Computed values

When AgZrZnSn (space group Pmmm, orthorhombic) is calculated with PET-MAD-S 1.6 (machine-learned potential) (remark: without LO-TO splitting), the ω_max(Γ) is 226 cm-1. We ran MS-PBEl on Ti4RuPd (space group P4/mmm, tetragonal) and found that its theoretical electronic band gap is 0.00 eV. We ran rMS-RPBEl on Pb5SnS5Te (space group P3m1, trigonal) ((11-20) in-plane biaxial strain of -2%) and found that its density of states within about 0.4 eV of the Fermi energy is 0.058 states/eV per atom. When YTiInAl (space group P4mm, tetragonal) (lattice parameters set to YScInAl values) is calculated with HSE, the density of states within about 0.2 eV of the Fermi energy is 0.384 states/eV per atom, the spin polarization P close to the Fermi level is 0.53 % and the largest atomic spin magnetic moment is 1.417 μ_B. We ran HSE06+D3(BJ) on ZnAl2GeO6 (space group P-3m1, trigonal) and found that its theoretical electronic band gap is 0.53 eV. We ran PET-OMat-S+D3(BJ) (machine-learned potential) on AgMn2GaSe4 (space group I-42m, tetragonal) (remark: not the ground state) and found that its ΔH_f is -0.41 eV atom⁻¹. When NaHf2N3 (space group P-3m1, trigonal) ((0001) in-plane biaxial strain of +1%) is calculated with PET-MAD-S 1.6 (machine-learned potential) (remark: without LO-TO splitting), the ω_max(Γ) is 618 cm-1. We ran r2SCAN+rVV10 on Tl2ICl (space group Amm2, orthorhombic) and found that its hole effective mass m_h* harmonically averaged over directions is 0.379 m_e. We ran GGA-PBEsol on VRh2Ag (space group Ama2) and found that its ΔH_f is -0.07 eV atom⁻¹. When YTaB4 (space group P6/mmm, hexagonal) is calculated with PET-OMat-S (machine-learned potential), the Voigt–Reuss–Hill shear modulus is 211.1 GPa, the E_VRH is 477.9 GPa, the elastic stiffness coefficient c11 is 516.7 GPa, the elastic stiffness coefficient c12 is 45.36 GPa, the elastic stiffness coefficient c13 is 114.5 GPa and the elastic stiffness coefficient c33 is 372.5 GPa. We ran Tersoff (force field) on GeSi2 (space group I4_1/amd, tetragonal) ((001) in-plane biaxial strain of +0.8%) and found that its mean atomic volume is 21.0 Å³/atom. We ran GGA-PBEsol on PbBiVO5 (space group P-1, triclinic) (uniaxially strained by -0.5% along [001]) and found that its mean atomic volume is 15.7 Å³/atom.